Simulation summary

[transition-state theory on r2SCAN+rVV10] dehydrated surface of amorphous SiO2 bearing strained, exposed Si centers and 1.4 free OH groups per square nanometer, reaction MoO2Cl2 → MoO2Cl2* (in which the surface's O-Si bond parts) at a full inhibitor layer of aniline (bound by aniline → C6H6N* + H*; 1.4 per nm²), 1.45 nm² slab cell, gas phase at 10 Pa (remark: not checked against measurements; one patch of a glass that a learned potential made; the product can fall back, so it assumes a further step that takes 1 s; the slab has a lower form; with estimated vibrations): log10 of the net rate per site in s⁻¹ at 250 °C, ignoring competing reactions = -3.3, log10 of the net rate per site in s⁻¹ at 400 °C, ignoring competing reactions = -5.8, log10 of the net rate per site in s⁻¹ at 550 °C, ignoring competing reactions = -7.3
[DD-PBE0 + transition-state theory with r2SCAN prefactors] an O vacancy in amorphous Ga-Zn oxide (Ga:Zn = 5:1), 174-atom sample no. 6 (remark: a learned potential made the glass; not checked against measurements): activation energy of the defect's diffusivity at charge +2, 100 to 400 °C = 1.97 eV, log10 of the frequency factor D0 for diffusion in cm²/s, charge +2, 100–400 °C = 0.1